First-principles data

We ran DFT (r2SCAN) on Te replacing P (Te_P) (site 3 of 3) in In5AlP6 [C2] (1 out of 18) (remark: doubtful) and found that its substitution energy is 1.21 eV.
We ran PET-OMAD-S (machine-learned potential) on Hf substituting for Sc in LaScTl2Se4 [P2/m] (1 in 4) and found that its substitution energy is 0.96 eV.
When Sb replacing Ge (Sb_Ge) in La3GeSe2 [C2/m] (1 out of 5) is calculated with AM05 (remark: doubtful: it includes the strain energy of another functional's geometry), the substitution energy is -0.52 eV.
We ran r2SCAN+SOC on In replacing Y (In_Y) in YSi2 (yttrium disilicide) [P6/mmm] (1 out of 8) and found that its substitution energy is 3.82 eV.
We ran DFT (LDA) on Sr replacing Zr (Sr_Zr) in lakargiite (calcium zirconium oxide) (1 out of 8) (remark: doubtful: it includes the strain energy of another functional's geometry) and found that its substitution energy is 8.49 eV.
We ran hybrid DFT (HSE06) on In replacing Au (In_Au) in Ca2PtAu [P4/mmm] (1 out of 8) and found that its substitution energy is 0.74 eV.
We ran DFT (r2SCAN) on Pb replacing Co (Pb_Co) in Co3Si [P63/mmc] (1 out of 18) and found that its substitution energy is 3.82 eV.
When Ba replacing Sr (Ba_Sr) in SrPd4Si [Pmma] (1 out of 4) is calculated with DFT (r2SCAN), the substitution energy is 0.36 eV.
We ran MACE-MPA-0 (machine-learned potential) on Ag replacing Rh (Ag_Rh) in Rh2Pt9Au [P4/mmm] (1 out of 4) and found that its substitution energy is 0.17 eV.
We ran DFT (r2SCAN) on Ir replacing Rh (Ir_Rh) in MnRhSi [Pnma] (1 out of 8) and found that its substitution energy is 0.05 eV.
We ran DFT (r2SCAN) on La replacing Y (La_Y) in YAl6 [P4/nbm] (1 out of 4) and found that its substitution energy is -0.09 eV.
We ran DFT (LDA) on Cl replacing S (Cl_S) in Ag2HgGeSTe3 [Cm] (1 out of 4) (remark: doubtful: it includes the strain energy of another functional's geometry) and found that its substitution energy is 0.05 eV.
We ran DFT-PBEsol on Zr substituting for Ti (next to 3 Al, 12 Mn and 1 Ti) in Ti3Mn8Al [P3m1] (1 in 9) and found that its substitution energy is 0.36 eV.
We ran rMS-RPBEl on Ga replacing Al (Ga_Al) (next to 11 Al and 1 Ge) in Al8Ge [I4/mmm] (1 out of 24) (remark: doubtful: it includes the strain energy of another functional's geometry) and found that its substitution energy is 0.00 eV.
When Sb replacing Si (Sb_Si) in SrPd2GaSi [P4/nmm] (1 out of 8) is calculated with r2SCAN+rVV10+SOC (remark: doubtful: it includes the strain energy of another functional's geometry), the substitution energy is -0.19 eV.
We ran DFT-PBEsol on S replacing N (S_N) (site 5 of 6) in Zn3Al2Zr3N8 [Cm] (1 out of 16) and found that its substitution energy is -0.54 eV.
When Mn replacing Fe (Mn_Fe) in FeCo2PtNi4 [Pmmm] (1 out of 4) is calculated with DFT (r2SCAN) (remark: doubtful: it includes the strain energy of another functional's geometry), the substitution energy is -0.08 eV.
We ran DFT (LDA) on Ge replacing Si (Ge_Si) in Pd2Si (dipalladium silicide) [P4/nmm] (1 out of 8) (remark: doubtful: it includes the strain energy of another functional's geometry) and found that its substitution energy is 0.50 eV.
When Rb replacing Sr (Rb_Sr) in SrIn2SnO6 [R3] (1 out of 4) is calculated with optB88-vdW (remark: doubtful: it includes the strain energy of another functional's geometry), the substitution energy is 5.30 eV.
When Sr replacing K (Sr_K) in K2CN2 (potassium carbodiimide) [C2/m] (1 out of 14) is calculated with hybrid DFT (HSE06) (remark: doubtful: the cell isn't fully relaxed), the substitution energy is 0.98 eV.
We ran MACE-MPA-0 (machine-learned potential) on Sb replacing S (Sb_S) (site 1 of 2) in HgZn5S4Te2 [R3] (1 out of 8) and found that its substitution energy is 1.80 eV.
When Cu replacing Ag (Cu_Ag) in rhombohedral silver fulminate (AgNCO) (1 out of 6) is calculated with DFT-PBEsol, the substitution energy is -0.21 eV.
When N substituting for O in a sheet of TeO3 (1 in 24) is calculated with SevenNet-0 (machine-learned potential), the substitution energy is 4.30 eV.
When S replacing Se (S_Se) (next to 1 Ga and 3 Zn) in AgZn2GaSe4 [Pm] (1 out of 16) is calculated with r2SCAN+SOC (remark: doubtful: it includes the strain energy of another functional's geometry), the substitution energy is -0.08 eV.